Simulation summary

r2SCAN meta-GGA run on Sc4Hf4Co3IrCu4 (space group P-43m) (remark: doubtful: it includes the strain energy of another functional's geometry) finished: formation energy referenced to the F4̄3m phases of ScHfIrCu and ScHfCoCu = 28.11 meV/atom